The (100) surface of PtTe5 (P2/m) (15.3 Å film) was studied in PBEsol, where its work function equals 4.72 eV. The (10-10) surface of ScTi₃In₃ (P6₃/m, hexagonal) (film 14.2 angstroms in thickness) was studied in r²SCAN+D3(BJ)-ATM, where its work function equals 3.68 eV. Within HSE06, the (100) surface of Hf₄RuRh₃ (I4/mmm, tetragonal) (film 6.8 angstroms in thickness) is found to have a work function of 4.19 eV. A (10-10) film of Ti3Pd3Ge2Si (about 11 Å thick (on the ordered crystal's own axes), with Ta for the outermost Ge) was studied in HSE06, where its work function equals 4.01 eV. Within HSE06, the (110) surface of MnFe₃PtPd (Pmm2, orthorhombic) (film 8.5 angstroms in thickness) is found to have a work function of 4.52 eV. Mn substituting for V in a sheet of VTe4 (1 in 4) was studied in PBEsol, where its work function equals 4.71 eV. The (100) surface of AgInBi (Immm, orthorhombic) (film 8.3 angstroms in thickness) was studied in HSE03, where its work function equals 4.10 eV. The (001) surface of BaPd₈P₂ (C2/m, monoclinic) (film 22.5 angstroms in thickness) was studied in HSE06, where its work function equals 4.78 eV. Within r²SCAN, the (100) surface of Tc2P3 (C2/m) (15.3 Å film) is found to have a work function of 5.23 eV. The (100) surface of Pd₃AsSe (C2/m, monoclinic) (film 15.3 angstroms in thickness) was studied in PBEsol, where its work function equals 4.70 eV. The (110) surface of PtNiCu₃ (Imm2, orthorhombic) (film 8.4 angstroms in thickness) was studied in OFR2, where its work function equals 5.07 eV. Within r²SCAN, the (010) surface of Au₃Cu₂In (Cmmm, orthorhombic) (film 12.9 angstroms in thickness) is found to have a work function of 4.58 eV.